DFT results

At the PBE0-D3(BJ)//ωB97X-D3(BJ) level, the reaction SiO2(g) + e⁻ → SiO⁻(g) + O(g) (remark: not checked against measurements) shows a thermochemical threshold energy at 0 K of 4.04 eV.

According to optB88-vdW//rev-vdW-DF2, breakdown of Ru(PF2)2(PF3) already adsorbed on ruthenium (0001) into Ru(PF2)2* and PF3* (remark: this method puts whole depositions too far uphill; a ligand is bound by another atom than usual) has a reaction energy (each species adsorbed separately) of 0.09 eV.

At the r2SCAN + Landauer transport level, interstitial F at the Σ9 (221)[1-10] symmetric tilt grain boundary in fluorite CoSi2 (solute concentration per unit boundary area: 2.36 nm⁻²) (remark: this method missed its lab check on pure metals' clean boundaries; the solute changed the boundary's structure; may not be converged) shows a specific resistance added to the clean boundary's of 0.050 fΩ m², a specific resistance of 2.04 fΩ m², a mean electron reflection probability of 62.3 % and a Landauer conductance per area of 0.3059 ×10¹⁵ S/m².

At the r2SCAN on HSE06 geometries level, an O substitutional on C (OC) in 4H-SiC (P6_3mc) (4H host, h site of the C sublattice, +1 charge state, spin-1/2, near-Cs symmetry) shows a net spin on all the C atoms of 0.19 electrons, a net spin on all the O atoms of 0.11 electrons and a net spin on all the Si atoms of 0.70 electrons.

At the RPBE on rescaled PBEsol geometries level, the (5 -1 1) face of intermetallic NiAl (Pm-3m) (unreconstructed, vicinal to Al-ended (100), third lowest-energy edge termination in PBEsol at midway chemical potentials, whose least coordinated atom is Al with 4 neighbours, with 1 more Al atom per period than the crystal and its terraces would have) (remark: not checked against measurements) shows a work function of 4.12 eV.

At the r2SCAN+rVV10 level, the reaction Hf(NMe2)4 → HfC8H24N4(H2)* (in which the surface's O-H bond parts, with what it took from the surface in brackets; Hf(NMe2)4 = tetrakis(dimethylamido)hafnium) at a full inhibitor layer of trimethoxy(propyl)silane (bound by Si(nPr)(OMe)3 + H* → SiC5H13O2* + CH4O; 1.6 per nm²) on amorphous Ta2O5 with 4.7 OH per nm² (1.27 nm² cell) (remark: not checked against measurements; one patch of a glass that a learned potential made; the slab has a lower form; the top may be a constrained point on the way into the layer) shows a transition-state energy (relative to the separated reactants) of -0.15 eV.

At the harmonic transition-state theory on optB88-vdW//rev-vdW-DF2 level, the reaction IrO(MeCp)* → IrO* + (MeCp)* on Ir(211) (remark: the same calculation in rev-vdW-DF2 missed its lab check on barriers) shows a log10 of the forward rate constant in s⁻¹ (200 °C) of 10.6, a log10 of the forward rate constant in s⁻¹ (300 °C) of 11.0, a log10 of the forward rate constant in s⁻¹ (400 °C) of 11.3 and a log10 of the backward rate constant in s⁻¹ (300 °C, per site at unit coverages) of 1.8.

According to r2SCAN+rVV10//rev-vdW-DF2, the reaction MoCl4* + Si* → MoCl3* + SiCl* on Si-terminated hexagonal MoSi2(10-11) (remark: the same calculation in rev-vdW-DF2 missed its lab check; the surface itself rearranges) has an activation barrier from the separately adsorbed reactants of 0.58 eV.

At the r²SCAN level, an O atom (bonded to 1 In and 3 Zn; 3.28 Å from the defect) at interstitial H (charge +1; as a hydroxyl; nearest metals Zn at 2.3 Å, In at 2.3 Å, Zn at 2.4 Å, Ga at 2.7 Å and Zn at 3.0 Å) in amorphous 2:1:3 indium-gallium-zinc oxide (remark: not checked against measurements; a learned potential made the glass; without the cell's charged background, about 0.2 eV higher per unit of positive charge; with the core hole its sign may differ) shows an initial-state O 1s binding-energy shift (relative to its element's mean in the defect-free film) of -0.02 eV and an initial-state O 1s binding-energy shift (relative to the same atom without the defect) of 0.26 eV.

According to r2SCAN+rVV10//rev-vdW-DF2, Zn(C2H5)2 adsorbed on Mo(110) with an F precoverage of 10.7 nm⁻² (periodic surface cell of 1.12 square nanometres) (remark: the same calculation in rev-vdW-DF2 missed its lab check on clean surfaces; the layer rearranges into a higher form than its reference, and a lower one may exist; an adsorbed state may be short-lived; the layer has a lower arrangement that the search missed) has an adsorption energy (negative if bound) of -1.75 eV.

At the r2SCAN-D4//ωB97X-D3(BJ) level, the gas-phase dissociative electron attachment e⁻ + SnH2(OMe) → SnH(OMe) + H⁻ (remark: not checked against measurements) shows a thermochemical threshold energy at 0 K of 0.91 eV.

At the DD-PBE0 on HSE06 geometries level, the vacancy-N pair (VO–NO) in monoclinic Ga2O3 (charge +2, spin 1/2, on the O site with 4 Ga at a mean 2.01 Å and the O site with 3 Ga at a mean 1.87 Å, about C1 symmetry, nucleus: Ga with 6 O at 1.92 to 2.09 Å, 3.43 Å from the atom with the most spin) (remark: the isotropic part lacks core polarization) shows an isotropic ⁶⁹Ga hyperfine coupling a of -5.99 MHz and an axial ⁶⁹Ga hyperfine coupling b (A∥ = a + 2b) of 0.39 MHz.

At the r2SCAN-D4//PBE0-D3(BJ) level, the gas-phase reaction TeMe2 → TeMe + Me (remark: spin-orbit coupling is treated only roughly) shows a bond dissociation enthalpy at 298 K of 200.7 kJ/mol.

At the r2SCAN on HSE06 geometries level, the As-Al pair (AsSi–AlSi) in low quartz (SiO2) (charge +1, spin 1/2, about C1 symmetry, nucleus: Si with 4 O at 1.59 to 1.68 Å, 1.68 Å from the atom with the most spin) (remark: HSE06, which gave the structure, may spread the hole too far) shows a net spin on the atom (in its Voronoi cell) of -0.011 electrons.

At the HSE06 level, fluorine substituting for oxygen in amorphous indium gallium zinc oxide (In:Ga:Zn = 1:4:1) (O site originally coordinated by three Ga at 1.81, 1.93 and 1.94 Å, Fermi level at the CBM, relative to ½F2 and ½O2) (remark: a learned potential made the glass; not checked against measurements; one site in one model; the ion has left its site, so it's more like an interstitial near a neutral vacancy) shows a formation energy (charge -1) of 0.75 eV.

At the HSE06 on r2SCAN+rVV10 geometries level, Ga-doped wurtzite Al0.67Sc0.33N with Ga on 33.3% of cation sites (cell relaxed to zero stress, single Sc16Al16Ga16N48 SQS, all units switched together via the layered hexagonal phase) (remark: not checked against measurements) shows a switching barrier of 153.6 meV per formula unit.

At the r2SCAN with HSE06 band edges level, a S substitutional on N (SN) in zinc blende BN (growth conditions chosen to minimise the dopant's formation energy, chemical potentials of -0.71 eV (S) and -2.38 eV (N) referenced to the elements) (remark: not converged with the cell's size; not checked against measurements) shows a formation energy with Fermi level at valence band top (charge +1) of 1.44 eV and a formation energy with Fermi level in mid gap of 4.33 eV.

According to RPBE, MgZr2 (R-3m) has a lattice constant a (hexagonal axes) of 3.262 Å and a lattice constant c (hexagonal axes) of 23.538 Å.

At the rev-vdW-DF2 level, the band of the O-H stretch of weakly hydrogen-bonded OH bonded to two Hf (one mode per cell) at the reacting site after the step OH* + aniline → NHPh* + H2O on OH-covered monoclinic HfO2(-111) (2.3 terminal OH nm⁻², 2.3 bridging OH nm⁻²) (slab model with a cell area of 1.3 nm²) (remark: such values missed their lab check in r2SCAN+rVV10; the product may have lower forms) shows a harmonic wavenumber of 3388 cm-1.

According to RPBE-D3(0) on r2SCAN+rVV10 geometries, one Ne atom on free-standing pristine graphene (remark: r2SCAN+rVV10 missed its lab check on the few such cases measured; bonds of the sheet break open; partly strain, at r2SCAN+rVV10's lattice constant) has an energy relative to the free gas (at the transition state for passing through) of 15.06 eV and a barrier to pass through the sheet from its physisorption well of 15.09 eV.

According to LAK, Bi2Ta3S6 (bismuth tantalum sulfide) (P6_3/mcm) (after r2SCAN structural relaxation) has a product ρλ of resistivity and mean free path (constant mean free path, along a) of 30.5 ×10⁻¹⁶ Ω m², a product ρλ of resistivity and mean free path (constant mean free path, along c) of 49.4 ×10⁻¹⁶ Ω m² and a product ρλ of resistivity and mean free path (constant mean free path, from the conductivity's mean over directions) of 35.0 ×10⁻¹⁶ Ω m².

According to r²SCAN, an In atom (neighbours O at 1.98, 2.08, 2.10 and 2.10 Å; nearest metal Ga at 3.16 Å; 2.65 Å from the defect) at an O vacancy (charge +1; the missing O was bonded to 2 In and 2 Ga; nearest metals In at 2.0 Å, Ga at 2.1 Å, Ga at 2.3 Å, In at 2.6 Å and Zn at 2.9 Å) in InGaZnO4 in the amorphous state (remark: not checked against measurements; a learned potential made the glass; it may ionize in a larger cell; this method's Ga and In couplings were 30 to 70% too small in two measured radicals; the isotropic part lacks core polarization; this form is never the stable one in HSE06) has an isotropic ¹¹⁵In hyperfine coupling of 195 MHz, a principal ¹¹⁵In hyperfine value (smallest in size) of 190 MHz, a principal ¹¹⁵In hyperfine value (middle in size) of 191 MHz and a principal ¹¹⁵In hyperfine value (largest in size) of 204 MHz.

According to ωB97M-V/SMD//B3LYP-D4, the intermediate in the aqueous cleavage of the Si-O bond of Si(OSiH3)2(CH3)-OSiH3 (a cluster model of a low-k organosilicate) by water (helped by F⁻) (3 further explicit waters, etchant at 1 mol/L, associative path; at this point: adduct) has a Si-O Wiberg bond order (bond to the leaving group) of 0.69, an intrinsic atomic orbital charge on the central Si of 1.77 e and an intrinsic atomic orbital charge on the leaving O of -1.01 e.

According to transition-state theory on r2SCAN+rVV10, the reaction [C4H12NSi]* + Mo(PhEt)2 → [C4H12NSi]Mo(PhEt)* + PhEt (Mo(PhEt)2 = bis(ethylbenzene)molybdenum) at a full inhibitor layer of bis(dimethylamino)dimethylsilane (bound by SiMe2(NMe2)2 + H* → SiC4H12N* + C2H7N; 1.8 per nm²) on amorphous Al2O3 surface with an OH density of 7.2 nm⁻² (cell footprint 1.11 nm², gas pressure set to 10 Pa) (remark: not checked against measurements; crowded by its periodic images; from a constrained structure, not a true saddle; one patch of a glass that a learned potential made; the slab has a lower form; with estimated vibrations) has a log10 of the net rate per site in s⁻¹, ignoring competing reactions (150 °C) of -22.2, a log10 of the net rate per site in s⁻¹, ignoring competing reactions (250 °C) of -17.7 and a log10 of the net rate per site in s⁻¹, ignoring competing reactions (350 °C) of -14.7.

According to r2SCAN + a wind-force scattering model, the vacancy-mediated Si self-diffusion jump in IrSi (iridium silicide) (Pnma) (jump distance 2.71 Å, fractional displacement (-0.36, -0.5, -0.13)) (remark: this method missed its lab check; the crystal distorts easily, so it may depend on the cell; may depend on the cell's size; its sign is often wrong in transition metals) has an electron-wind coefficient K, the wind's effective charge times the resistivity (negative if pushed along the electron flow) (current along the jump) of 361 μΩ cm, an electron-wind coefficient K, the wind's effective charge times the resistivity (negative if pushed along the electron flow) (current along a) of 202 μΩ cm and an electron-wind coefficient K, the wind's effective charge times the resistivity (negative if pushed along the electron flow) (current along b) of 622 μΩ cm.

According to LC-ωPBE-D3(BJ)/SMD//B3LYP-D4 with no outer waters, the aqueous conversion of [NbOF2(OH)3]²⁻ (octahedral, singlet) to [NbO2F2(OH)]²⁻ (trigonal bipyramidal, singlet) (any H2O consumed or released counted as liquid water) (remark: not checked against measurements) has a standard Gibbs energy change at 25 °C of 7.7 kJ/mol.

According to ωB97M(2)//PBE0-D3(BJ), the gas-phase reaction SiI3OC(CH3)(CHC(CH3)(O)) → SiI2OC(CH3)(CHC(CH3)(O)) + I has a reaction enthalpy at 298 K of 141.8 kJ/mol.

According to transition-state theory on r2SCAN+rVV10, the reaction Zr(NMe2)4 → Zr(NMe2)3* + NMe2* (Zr(NMe2)4 = tetrakis(dimethylamido)zirconium) at a full inhibitor layer of (dimethylamino)trimethylsilane (bound by SiMe3(NMe2) + H* → SiC3H9* + C2H7N; 3.0 per nm²) on hydroxylated monoclinic ZrO2(-111), with 4.5 bridging OH per nm² (1.33 nm² cell, gas at 10 Pa) (remark: not checked against measurements; a higher saddle may lie on the way; from a constrained structure, not a true saddle; with estimated vibrations) has a Arrhenius activation energy of the reaction from the adsorbed state (250 °C) of 3.41 eV, a log10 of the prefactor of the reaction from the adsorbed state in s⁻¹ (250 °C) of 6.8, a log10 of the rate constant of the reaction from the adsorbed state in s⁻¹ (250 °C) of -26.0 and a log10 of the reaction probability per collision (250 °C) of -39.2.

According to CCSD(T)//ωB97X-D3(BJ), dissociative electron capture by gaseous CoOCl to give CoO + Cl⁻ (remark: not checked against measurements; some of this molecule's thresholds have a large triples correction) has a thermochemical threshold energy at 0 K of 0.51 eV.

According to PBEsol, Mg/Ge co-substituted wurtzite AlN with cation-site fractions of 4.17% Mg and 4.17% Ge (0 GPa, Al44Mg2Ge2N48 quasirandom supercell, single configuration, one polar domain) (remark: the same calculation in r2SCAN+rVV10 missed its lab check) has a piezoelectric constant d33 of 6.0 pm/V, a piezoelectric constant d31 of -2.5 pm/V, a piezoelectric constant d15 of -3.2 pm/V and a piezoelectric constant d33,f of a clamped film (along c) of 4.50 pm/V.

At the ωB97M-V/SMD//B3LYP-D4 with no outer waters level, the aqueous conversion of [Sn(C6H4O2)(H2O)2] (distorted seesaw, singlet, ligand bound by 2 phenolic O) to [Sn(C6H4O2)] (bent, singlet, ligand bound by 2 phenolic O) (balanced by liquid water; ligand, in any protonation state: catecholate) (remark: not checked against measurements) shows a standard Gibbs energy change at 25 °C of 11.1 kJ/mol.

According to HISS, an O vacancy with added 2 H near the interface of amorphous Al2O3 on bixbyite In2O3(001) (1.9 Å into the amorphous Al2O3 from interface 1) (remark: one site in one model; includes a wider rearrangement of the stack; a lower structure may be missing; the passivant doesn't stay bonded at the defect; not checked against measurements) has a passivation reaction energy (negative if exothermic) exchanging atoms with H2 molecules (Fermi level at mid-gap of bixbyite In2O3) of -3.00 eV.